First-principles data

ZnPtMg2Sr (space group I4mm) / vdW-DF3-opt2 / density of states within about 0.2 eV of the Fermi level 0.486 states/eV per atom
CoLaBaSe4 (space group I4mm) / GGA-PBEsol (remark: without LO-TO splitting) / highest zone-center phonon frequency 307 cm⁻¹
AuAlTe2 (space group I-42d), on the lattice of AuGaTe2 / vdW-DF2 (remark: without LO-TO splitting) / highest zone-center phonon frequency 263 cm⁻¹
Co2ScBSi (space group I4mm) / r²SCAN / resistivity times mean free path, ρλ (along c) 7.711 10⁻¹⁶ Ω m²